DFT results

C14H16N2S6 [P-1], at 4 GPa by r2SCAN+D3(BJ) => lattice constant a 4.109 Å, lattice parameter b 9.160 Å, unit-cell edge length c 9.616 Å, mass per unit volume 1.898 g/cm3, ⟨d_NN⟩ 1.238 Å, mean distance between the S site and its first-shell neighbors 1.738 Å
monoclinic Br₂Cl₄HOs [C2/m] by rev-vdW-DF2 => V/N 24.2 Å³/atom